Calculated properties

anatase titanium dioxide, interstitial Ge (Ge(i)) diffusion, charge state +4; DFT (r2SCAN) (remark: this method missed its lab check); barrier to long-range migration in 3D: 1.33 eV
zinc-blende boron nitride, interstitial Be (Be(i)) diffusion, charge state +2; CCSD(T) embedded in RPA+ (remark: this method missed its lab check); barrier to long-range migration in 3D: 1.99 eV
SiC [F-43m], Hf migration by the interstitial mechanism, 3C, charge +4; hybrid DFT (HSE06); E_mig for 3D diffusion: 2.63 eV
corundum alumina, migration of the Cl(O)–V(O) pair, charge state +1; hybrid DFT (HSE06) (remark: At the highest saddle the closed shell isn't the lowest electronic state); E_mig within the (0 0 1) plane: 5.04 eV; highest saddle-point energy for solute jumps: 4.74 eV
monoclinic hafnium oxide, interstitial Au (Au(i)) diffusion, charge state +3; hybrid DFT (HSE06) (remark: In earlier runs, with structures that HSE06 relaxed itself, its barrier was 3.87 eV, so r2SCAN's may not suit this or the later methods; this method missed its lab check); barrier to long-range migration in 3D: 4.06 eV